PBEsol at r²SCAN's lattice gives In on Si's site next to interstitial O in diamond cubic Si (Fd-3m) (charge +1, Cs symmetry, local vibrational mode: the 2nd highest of 2, mainly a stretch of Si-O) (remark: the structure may be metastable in r2SCAN) a harmonic vibrational frequency (64-site supercell, single k-point) of 596 cm-1.